Calculated properties

Within GGA-PBEsol, antiperovskite Co3SnC is found to have a spin polarisation in the vicinity of the Fermi level of -8.50 % and a maximum local spin moment of 0.491 Bohr magnetons.